At the HSE06@PBE level, the (110) surface of Ta2O5 (Cmmm) (7.3 Å film) shows a valence band maximum below the vacuum level of 7.79 eV.

According to revPBE+D3(BJ), the (100) surface of La2GaAlO6 (I4/m) (5.4 Å film) has a valence band maximum below the vacuum level of 5.63 eV.

At the vdW-DF-C09 level, a free-standing 2D crystal of Cl3Sc (R-3) (thickness of 3 layers) shows a valence band maximum below the vacuum level of 7.94 eV.

At the HSE06@PBE level, a free-standing 2D crystal of CaCdCl4 (C2/m) (1-layer) shows a valence band maximum below the vacuum level of 9.02 eV.

At the WC level, a β-Ge3N4(0001) slab (4.7 Å thick film) shows a valence band maximum below the vacuum level of 6.06 eV.

At the HSE06@PBE level, a CdHgMgTe3(010) slab (Imm2) (4.6 Å thick film) shows a valence band maximum below the vacuum level of 5.82 eV.

At the RPBE level, the (010) surface of Ga3AlP2As2 (Cm) (3.9 Å film) shows a valence band maximum below the vacuum level of 5.29 eV.

According to HSE06@PBE, a LiRbS(100) slab (P4/nmm) (8.7 Å thick film) has a valence band maximum below the vacuum level of 4.42 eV.